Calculations on a neutral Al-on-Ga antisite (site 2 of 3) in Ga3AlP2As2 in Pm (32-atom cell) with HSE yield a calculated largest gap near EF of 2.125 eV and a calculated HOMO-LUMO gap of 2.125 eV.

Calculations on the (11-20) surface of FeCo4Ni in P3m1 (7.4 Å film) with MEAM (force field) yield a surface energy per unit area of 2.11 J/m2.

Calculations on Ag2LaSi2(100) surface in I4/mmm (6.4 Å film) with r²SCAN yield a surface energy per unit area of 1.38 J/m2.

Calculations on AsBa2Ca2P3Sn2 in Cm with HSE yield an average distance from As to its 3 nearest neighbors of 2.861 Å and an average distance from P to its 3 nearest neighbors of 2.753 Å.